Simulation summary

gaseous Si(SH)4⁺, doublet, cation of: tetrakis(sulfanyl)silane by ωB97X-D3(BJ) → shortest Si–S bond length (central atom to ligand) 2.072 Å, longest Si(center)–S(ligand) distance 2.168 Å, smallest S–Si–S valence angle 82 degrees, largest S–Si–S bond angle 121 degrees